We ran r²SCAN with HSE06 band edges on crystalline Ti3VN4 on amorphous HfO2 with 7 O/nm² between them (remark: a learned potential made the glass; doubtful) and found that its p-SBH is 2.387 eV.
When a Pd₃Hf/amorphous SiO₂ gate stack is calculated with r²SCAN with HSE06 band edges (remark: a learned potential made the glass; doubtful), the p-SBH is 5.091 eV.
When an AlCo/amorphous ZrO₂ gate stack is calculated with r²SCAN with HSE06 band edges (remark: a learned potential made the glass; doubtful), the p-SBH is 3.931 eV.
We ran r²SCAN with HSE06 band edges on a Hf₃Mo/amorphous HfO₂ gate stack (remark: a learned potential made the glass; doubtful) and found that its p-SBH is 4.36 eV.